| Compound | System | Method | Remark | Shortest Mo–Mo bond length [Å] | max. Mo-Mo bond distance [Å] | d(Mo–Sn_ads) [Å] |
|---|---|---|---|---|---|---|
| clean Mo(110) | surface Mo atom (bonded to 10 Mo, and to Sn of the adsorbate; level with the adsorbate-free surface's top heavy atom) beside reacted SnCl4 (split into Sn (on Mo) and 4 × Cl (on Mo)), coverage 0.89 per nm² | r2SCAN+rVV10 | other products may be lower | 2.61 | 3.24 | 2.72 |